Calculated properties

We ran r2SCAN on MnAl intermetallic (No. 123) (parallel spins) and found that its net moment is 1.3 μB/atom.